Calculations on p-type conduction in α-ZrI2 with r2SCAN + spin-orbit coupling (remark: The undoped crystal's own electrons and holes change the coefficient by 10 μV/K or more up to 10¹⁸ per cm³ at 300 K, up to 10²⁰ at 600 K and up to 10²⁰ at 900 K, and the second set's often at heavier doping and lower temperature too. Those values, of which some even have their sign reversed, hang on the gap, and on giving electrons and holes the same relaxation time. r2SCAN usually makes a gap too narrow. HSE06 gives these bands a gap of 0.64 eV) yield a thermoelectric power at 900 K and a carrier density of 1e+18 cm⁻³ of -46 uV/K, a thermoelectric power at 900 K and a carrier density of 1e+19 cm⁻³ of -30 uV/K, a thermoelectric power at 900 K and a carrier density of 1e+20 cm⁻³ of 103 uV/K and a thermoelectric power at 900 K and a carrier density of 1e+21 cm⁻³ of 131 uV/K. With HSE06 + spin-orbit coupling, we obtain for electrons in Ag2AlBS4 (space group I-4) a thermoelectric power at 900 K and a carrier density of 1e+18 cm⁻³ of -526 uV/K, a thermoelectric power at 900 K and a carrier density of 1e+19 cm⁻³ of -333 uV/K and a thermoelectric power at 900 K and a carrier density of 1e+20 cm⁻³ of -172 uV/K. Calculations on holes in Zn2Sn2SbAs3 (space group C2) with r2SCAN + spin-orbit coupling (remark: The undoped crystal's own electrons and holes change the coefficient by 10 μV/K or more up to 10¹⁸ per cm³ at 300 K, up to 10¹⁹ at 600 K and up to 10¹⁹ at 900 K, and the second set's often at heavier doping and lower temperature too. Those values, of which some even have their sign reversed, hang on the gap, and on giving electrons and holes the same relaxation time. r2SCAN usually makes a gap too narrow. HSE06 gives these bands a gap of 0.46 eV) yield a thermoelectric power at 900 K and a carrier density of 1e+18 cm⁻³ of -73 uV/K, a thermoelectric power at 900 K and a carrier density of 1e+19 cm⁻³ of 137 uV/K, a thermoelectric power at 900 K and a carrier density of 1e+20 cm⁻³ of 210 uV/K and a thermoelectric power at 900 K and a carrier density of 1e+21 cm⁻³ of 95 uV/K. With HSE06 + spin-orbit coupling, we obtain for p-type conduction in Cu3AuS2 (space group P1) a thermoelectric power at 900 K and a carrier density of 1e+18 cm⁻³ of 574 uV/K, a thermoelectric power at 900 K and a carrier density of 1e+19 cm⁻³ of 385 uV/K, a thermoelectric power at 900 K and a carrier density of 1e+20 cm⁻³ of 202 uV/K and a thermoelectric power at 900 K and a carrier density of 1e+21 cm⁻³ of 98 uV/K. With r2SCAN + spin-orbit coupling, we obtain for holes in Ag2Mo2O7 (space group P-1) a thermoelectric power at 900 K and a carrier density of 1e+18 cm⁻³ of 809 uV/K, a thermoelectric power at 900 K and a carrier density of 1e+19 cm⁻³ of 611 uV/K, a thermoelectric power at 900 K and a carrier density of 1e+20 cm⁻³ of 413 uV/K and a thermoelectric power at 900 K and a carrier density of 1e+21 cm⁻³ of 220 uV/K. With HSE06 + spin-orbit coupling, we obtain for n-type carriers in Sr2Al2O5 (space group Ima2) a thermoelectric power at 900 K and a carrier density of 1e+18 cm⁻³ of -542 uV/K, a thermoelectric power at 900 K and a carrier density of 1e+19 cm⁻³ of -346 uV/K and a thermoelectric power at 900 K and a carrier density of 1e+20 cm⁻³ of -163 uV/K. Calculations on n-type carriers in ordered ZnTe0.5S0.5 (space group Cm) with r2SCAN + spin-orbit coupling yield a thermoelectric power at 900 K and a carrier density of 1e+18 cm⁻³ of -411 uV/K, a thermoelectric power at 900 K and a carrier density of 1e+19 cm⁻³ of -223 uV/K and a thermoelectric power at 900 K and a carrier density of 1e+20 cm⁻³ of -100 uV/K. Calculations on n-type carriers in Ba3GeO5 (space group P-43m) with HSE06 + spin-orbit coupling yield a thermoelectric power at 900 K and a carrier density of 1e+18 cm⁻³ of -521 uV/K, a thermoelectric power at 900 K and a carrier density of 1e+19 cm⁻³ of -325 uV/K and a thermoelectric power at 900 K and a carrier density of 1e+20 cm⁻³ of -145 uV/K.